Calculated properties

Formula & Symmetry & System & Functional & Remark & Result \\
\hline
Ba2LaTaO6 & R-3 & - & DFT (PBE) & doubtful: the cell is unstable against strain in DFT & stiffness matrix element C11 155.4 GPa; stiffness matrix element C12 149.5 GPa; stiffness matrix element C13 85.58 GPa; stiffness matrix element C33 171.5 GPa; stiffness matrix element C44 -22.23 GPa \\
La4PdNiO8 & C2/m & pressure: 1.5 GPa & DFT (PBE) & not the ground state & near-Fermi-level density of states (DOS, window half-width ≈ 0.4 eV) 0.148 states/eV per atom; spin polarization near EF -11.26 %; maximum atom-resolved spin moment 1.175 μ_B \\
Hf3ZrS3Se5 & P3m1 & +3.6% biaxial strain in the (0001) plane & PBE+D3(BJ) & - & effective mass of electrons 0.59 m₀ \\
WMo3S3Te5 & Pm & pressure: 2 GPa & DFT-LDA & - & calculated band gap 0.54 eV \\